According to r2SCAN meta-GGA, the (010) surface of Zr4Co [Ibam] (18.9 Å film) has a mean density of states in a window of roughly ±0.2 eV centred on E$_{F}$ of 1.095 states/eV per atom.
According to HISS, a sheet of Hf2TiSe4Te2 [C2/m] (2 layers) (remark: doubtful) has an electron affinity (EA) of 5.03 eV.
At the HISS+SOC level, CsKPdH4 [I-4m2] shows a theoretical E$_{g}$ of 4.10 eV.
According to r2SCAN meta-GGA, LiNbO3-type ZnSnO$_{3}$ [R3c, rhombohedral] has an average volume per atom of 11.2 Å3/atom.
At the DFT-LDA level, a chlorine dopant on an oxygen site (2-fold site) in monoclinic CaP$_{2}$O$_{4}$H$_{4}$ [C2/c, monoclinic] (site fraction 1/16) shows a net spin magnetization integrated over the cell of 1 μB and a largest local magnetic moment (spin contribution) of 0.442 μB.
At the optB88-vdW level, an indium dopant on an aluminum site (site 2 of 3) in orthorhombic Sr$_{2}$AuAg$_{3}$Al$_{4}$ [C222, orthorhombic] (site fraction 1/12) shows a mean density of states in a window of roughly ±0.4 eV centred on E$_{F}$ of 0.475 states/eV per atom.
At the HSE06 hybrid DFT level, the (001) surface of Ru5Rh [C2/m] (8.5 Å film) shows a mean density of states in a window of roughly ±0.2 eV centred on E$_{F}$ of 0.846 states/eV per atom.
According to r2SCAN meta-GGA, a titanium dopant on a scandium site in orthorhombic ScZr$_{2}$In$_{3}$ [Cmmm, orthorhombic] (site fraction 1/6) has a lattice parameter a of 4.424 Å, a b-axis length of 13.33 Å, a c lattice constant of 4.442 Å, an average distance from the dopant site to its 12 nearest neighbors of 3.106 Å and a volume change per atom of -0.633 %.
At the PET-OMAD-S (machine-learned potential) level, a neutral vacant nitrogen site (next to 1 Al, 2 Ga and 1 In) in tetragonal ordered In$_{0.125}$Ga$_{0.625}$Al$_{0.25}$N [P$\bar{4}$m2, tetragonal] (supercell size: 32 atoms, reference: pure elements) shows a formation energy E$_{f}$ of 2.40 eV.
According to PET-MAD-S 1.6 (machine-learned potential), a (1 1 0)-oriented surface of tetragonal ordered In$_{0.5}$Ga$_{0.5}$Bi [I$\bar{4}$2d, tetragonal] (4.6 Å thick film) has a surface energy per unit area of 0.33 J m⁻².
According to HSE06 hybrid DFT, KLi2VO4 [I-42m] (remark: doubtful: two programs disagree under PBEsol) has a c lattice constant of 7.160 Å.
At the r2SCAN meta-GGA level, a zirconium dopant on a hafnium site in tetragonal Hf$_{4}$Mn [I4/m, tetragonal] (site fraction 1/20) shows a lattice parameter a of 7.810 Å, a c lattice constant of 3.233 Å, an average distance from the dopant site to its 12 nearest neighbors of 3.093 Å and a volume change per atom of 0.167 %.